Computed values

## a single Rh adatom on Rh(111) with Co in a quarter of its top layer
DFT-PBEsol results
remark: the added element's arrangement is assumed
d_min(adatom–Rh) at the saddle point of the lowest-energy hopping path: 2.38 Å
vertical distance above the clean surface's outermost atom at the saddle of the minimum-barrier hop: 1.87 Å
Bader charge at the transition state of the lowest-barrier hop: -0.02 e
absolute Hirshfeld spin moment of the adatom at the saddle point of the easiest hop: 0.62 μ_B